DFT results

- SrPbBr4 [P4/nmm, tetragonal]: r2SCAN+D3(BJ) electron effective mass 0.58 m0
- TlGaSeTe [Fmmm, orthorhombic]: PBE electron effective mass 0.45 m0
- HfSiC2 [P3m1, trigonal], [0001] axis strained uniaxially by +2%: PBEsol (remark: doubtful) electron effective mass 0.37 m0
- KLuHf2O6 [Pmm2]: PBE electron effective mass 0.56 m0